[binary-encounter-Bethe (BEB) theory on Hartree-Fock orbitals with an ωB97M-V threshold] gaseous EtSH, name: ethanethiol: peak total electron-impact ionization cross section = 9.54 Å²
[HSE] an O vacancy near the interface of monoclinic HfO2(001) on amorphous SiO2, 2.5 Å into the monoclinic HfO2 from interface 1, at a site bonded to 4 Hf (remark: one site in one model): net spin moment (charge state +1) = 1 μB, shortest distance across the vacancy, Hf-Hf (charge state +1) = 3.46 Å, largest Hirshfeld spin of one atom, on Hf (charge state +1) = 0.32 μB
[RPBE//rev-vdW-DF2] Ni(CO)4_ads → Ni(CO)3_ads + CO_ads on the Ni/Si-terminated (111) face of NiSi (areal density of preadsorbed Si = 2.6 nm⁻²), 1.16 nm² surface supercell (remark: only an estimate, as no saddle converged): energy of the transition state relative to the gas-phase reactant = 1.34 eV
[GGA-PBEsol] wurtzite AlN with Ca on 16.7% of the cation sites and Hf on 16.7% of the cation sites, (0001) film at -1% biaxial strain, one quasi-random Al32Ca8Hf8N48 cell (remark: the same calculation in r2SCAN+rVV10 missed its lab check): optical permittivity perpendicular to c = 5.42, optical permittivity along c = 5.62
[r²SCAN + spin-orbit coupling] Heusler AlZrPd2 (space group Fm-3m) (remark: not checked against measurements; the lattice has imaginary phonons at 295 K in one or more functionals): ballistic conductance per area (across the (001) plane) = 0.597 ×10¹⁵ S/m², ballistic conductance per area (across the (110) plane) = 0.662 ×10¹⁵ S/m², ballistic conductance per area (across the (111) plane) = 0.711 ×10¹⁵ S/m², ballistic conductance per area (mean over all planes) = 0.665 ×10¹⁵ S/m²
[r²SCAN] polar orthorhombic HfO2 (space group 29) with a cation-site Sn fraction of 6.25%, film orientation (001), biaxial strain -2%, alloy model: one Hf30Sn2O64 SQS, domain state: single, tensor axes: 1 = long axis, 3 = P direction from the fluorite reference (remark: not checked against measurements): elastic constant C11 = 455 GPa, elastic constant C22 = 425 GPa, elastic constant C33 = 437 GPa, elastic constant C23 = 153 GPa, elastic constant C13 = 133 GPa, elastic constant C12 = 195 GPa
[GGA-PBEsol] Co at the symmetric (10-13)[1-210] tilt GB in Ru (hcp), Ru-site substitution, solute areal density 4.5 nm⁻² (remark: the functionals differ on the solute's moment): magnetic moment of the Co solute = 0.92 μB
[RPBE on rescaled r²SCAN geometries] PtAl2 (platinum dialuminide) (space group Fm-3m), N at a vacancy trap on the Pt sublattice, N uptake from NH3 with H2 evolution, at a site bordered by 4 Al, counting the cost of creating the vacancy by moving one Pt to its elemental phase (remark: not checked against measurements): solution energy (without zero-point energy) = 3.50 eV, solution energy (with zero-point energy from r2SCAN) = 3.08 eV
[LDA] polar orthorhombic (Pca21) ZrO2 with Ca on 3.12% of the cation sites and Ta on 6.25% of the cation sites, stress-free, one quasi-random Zr29Ta2CaO64 cell, uniform polarization reversal through the tetragonal structure (remark: not checked against measurements): energy of the reversed state relative to the start, with the dopants left in place = -3.0 meV per formula unit, spontaneous polarization (half the charge switched along c) = 56.7 μC/cm²
[optB88-vdW//r²SCAN+rVV10] amorphous SiO2 film surface with an areal OH density of 4.1/nm², reaction O-H* + MoO2Cl2 → O-MoO2Cl* + HCl at a full inhibitor layer of butyl(dimethylamino)dimethylsilane (bound by SiMe2(nBu)(NMe2) + H* → SiC6H15* + C2H7N; 2.1 per nm²), 1.45 nm² surface unit cell (remark: not checked against measurements; one patch of a glass that a learned potential made; the slab has a lower form): transition-state energy (relative to the separated reactants) = 0.36 eV, activation barrier (from the adsorbed state) = 1.03 eV, reaction energy (from the separated reactants to the adsorbed products) = 0.03 eV, reaction energy (from the separated reactants to the separated products) = -0.02 eV
[LAK ΔSCF on r²SCAN geometries] amorphous InGaZnO4 cooled from the melt at 270 K/ps, Zn atom (neighbours O at 1.96, 2.00 and 2.06 Å; H at 1.59 Å; nearest metal In at 3.05 Å; 1.59 Å from the defect) at an O vacancy holding two H (charge 0; as two H on metals; the missing O was bonded to 2 In and 2 Zn; nearest metals Zn at 1.8 Å, Zn at 2.0 Å, In at 2.2 Å, Ga at 3.4 Å and Ga at 3.5 Å) (remark: not checked against measurements; a learned potential made the glass; includes a lasting rearrangement of the glass): core-level Zn 2p binding-energy shift (relative to its element's mean in the defect-free film) = 0.07 eV
[r²SCAN + spin-orbit coupling + Boltzmann transport with a constant mean free path] Ag2BaGe2 (space group I4/mmm), at the r2SCAN equilibrium geometry (remark: the same calculation in r2SCAN missed its lab check): apparent carrier density from the size of the mean Hall coefficient at 295 K = 19.2 ×10²² cm⁻³, Hall mobility at 295 K per nm of mean free path = 0.212 cm²/(V s)
[r²SCAN] Ru atom inserted into amorphous GeSe2, mean of per-cell minimum-energy sites (remark: not checked against measurements; a learned potential made the glass; the guest binds to a flaw of the glass in some cells; an electronic state is unsure; inside a band): transition level above valence band (+2/+1) = -0.21 eV
[ωB97M-V//ωB97X-D3(BJ)] gaseous SF2, name: sulfur difluoride: S 3p share of the extra electron's orbital in the relaxed anion = 81 %, F 2p share of the extra electron's orbital in the relaxed anion = 18 %, root-mean-square radius of the extra electron's orbital in the relaxed anion = 1.4 Å
[r²SCAN+rVV10] rutile TiO2 supercell (8 formula units) containing 1 interstitial H plus 1 Nd substituting for Ti, relaxed to zero stress, lowest-energy configuration sampled, SG P1 (remark: not checked against measurements; the rutile cell is partly reconstructed): effective coordination number of Nd = 6.1, largest displacement of Nd from its ideal site = 0.34 Å, largest displacement of O from its ideal site = 0.49 Å, mean bond length of H = 0.976 Å, shortest bond of H = 0.976 Å, effective coordination number of H = 1
[r²SCAN] amorphous oxide with a metal composition of In:Ga:Zn = 10:1:1, O atom (bonded to 3 In and 1 Zn; 3.99 Å from the defect) at an O vacancy holding two H (charge +2; as one H on metal and a hydroxyl; the missing O was bonded to 3 In and 1 Zn; nearest metals In at 1.9 Å, In at 2.3 Å, Zn at 2.6 Å, In at 2.8 Å and In at 3.4 Å) (remark: not checked against measurements; a learned potential made the glass; without the cell's charged background, about 0.2 eV higher per unit of positive charge; with the core hole its sign may differ): initial-state O 1s binding-energy shift (relative to its element's mean in the defect-free film) = 0.50 eV, initial-state O 1s binding-energy shift (relative to the same atom without the defect) = 0.33 eV